Computed values

compound, symmetry, case, functional, theoretical energy band gap [eV]
GeSn2S5Se, P3m1, -, HSE06+D3(BJ), 1.2
SrZrSO6, P312, "[11-20], [0001] shear strain component = +2.4%", HSE06, 3.9
YAgO2, P63/mmc, -, M08-SO, 6.6
Mg2VO3, Immm, -, LAK, 2.4
Rh2CuSi, P4/mmm, -, HSE06, 0.0
ScCdNi4, F-43m, +2% uniaxial strain along [001], r²SCAN+SOC, 0.0
Rb2ScGaBr6, R-3, -, DD-r²SCANH, 4.7
Sr2Ag3In, Cm, at 2 GPa, HSEsol+SOC, 0.0